DFT results

PBEsol+DMFT at 600 K predicts that rhombohedral Cd1 In4 Mn1 S8 (R3m) (double counting: following, kelvin: 600) has a magnetic ions' share of the states at the poorer edge of that gap of 0.0 %.

PBEsol+DMFT at 600 K gives wurtzite manganese(II) oxide a magnetic ions' share of the states at the poorer edge of that gap of 0.0 %.

PBEsol+DMFT at 600 K predicts that monoclinic Fe1 K3 O3 (C2/m) has a magnetic ions' share of the states at the poorer edge of that gap of 31 %.

PBEsol+DMFT at 600 K predicts that hexagonal K6 Te4 Ti1 (P6₃mc) (double counting: following, kelvin: 600) has a magnetic ions' share of the states at the poorer edge of that gap of 63 %.

PBEsol+DMFT at 600 K gives rhombohedral Bi3 Mn2 O14 Sb3 (R3̄m) a magnetic ions' share of the states at the poorer edge of that gap of 2 %.

PBEsol+DMFT at 600 K gives tetragonal Cl5 Co1 Tl3 (I4/mcm) a magnetic ions' share of the states at the poorer edge of that gap of 34 %.

PBEsol+DMFT at 600 K predicts that tetragonal strontium nickel molybdate has a magnetic ions' share of the states at the poorer edge of that gap of 1 %.

PBEsol+DMFT at 600 K gives cubic Ba2 Ni1 O6 Rh1 (Fm3̄m) (double counting: following, kelvin: 600) a magnetic ions' share of the states at the poorer edge of that gap of 20 %.

PBEsol+DMFT at 600 K predicts that orthorhombic Fe1 O3 Tl1 (Pnma) (double counting: following, kelvin: 600) has a magnetic ions' share of the states at the poorer edge of that gap of 0.0 %.

PBEsol+DMFT at 600 K predicts that Mn3O4 (I41/amd) (double counting: following, kelvin: 600) has a magnetic ions' share of the states at the poorer edge of that gap of 63 %.

PBEsol+DMFT at 600 K gives rutile chromium dioxide (double counting: following, kelvin: 600) a magnetic ions' share of the states at the poorer edge of that gap of 0.0 %.

PBEsol+DMFT at 600 K gives hexagonal I3 Tl1 V1 (P6₃/mmc) (double counting: following, kelvin: 600) a magnetic ions' share of the states at the poorer edge of that gap of 70 %.

PBEsol+DMFT at 600 K gives orthorhombic TiOCl (titanium(III) oxychloride) (Pmmn) (double counting: following, kelvin: 600) a magnetic ions' share of the states at the poorer edge of that gap of 92 %.

PBEsol+DMFT at 600 K predicts that FeOCl (Pmmn) (double counting: following, kelvin: 600) has a magnetic ions' share of the states at the poorer edge of that gap of 37 %.

PBEsol+DMFT at 600 K gives triclinic Mn3 O5 (P1̄) a magnetic ions' share of the states at the poorer edge of that gap of 54 %.

PBEsol+DMFT at 600 K gives monoclinic Mn5 O8 (C2/m) a magnetic ions' share of the states at the poorer edge of that gap of 61 %.

PBEsol+DMFT at 600 K predicts that hexagonal RbNiCl₃ (rubidium nickel chloride) (P6₃/mmc) has a magnetic ions' share of the states at the poorer edge of that gap of 48 %.

PBEsol+DMFT at 600 K gives orthorhombic Ba2 Bi2 Mn1 (Ibam) (double counting: following, kelvin: 600) a magnetic ions' share of the states at the poorer edge of that gap of 2 %.

PBEsol+DMFT at 600 K gives orthorhombic ZnCr₂S₄ (zinc thiochromite) (Imma) (double counting: following, kelvin: 600) a magnetic ions' share of the states at the poorer edge of that gap of 34 %.

PBEsol+DMFT at 600 K predicts that orthorhombic SrCuO₂ (double counting: following, kelvin: 600) has a magnetic ions' share of the states at the poorer edge of that gap of 48 %.

PBEsol+DMFT at 600 K predicts that orthorhombic Mn₂O₃ (manganese(III) oxide) (Ibca) (double counting: following, kelvin: 600) has a magnetic ions' share of the states at the poorer edge of that gap of 65 %.

PBEsol+DMFT at 600 K gives Na2FeRuO4 (P2/m) (double counting: following, kelvin: 600) a magnetic ions' share of the states at the poorer edge of that gap of 0.0 %.

PBEsol+DMFT at 600 K predicts that trigonal Ba2 Co1 O6 Pt1 (P3̄m1) (double counting: following, kelvin: 600) has a magnetic ions' share of the states at the poorer edge of that gap of 28 %.

PBEsol+DMFT at 600 K predicts that triclinic Ca2 Cl4 Fe1 Se1 (P1̄) (double counting: following, kelvin: 600) has a magnetic ions' share of the states at the poorer edge of that gap of 87 %.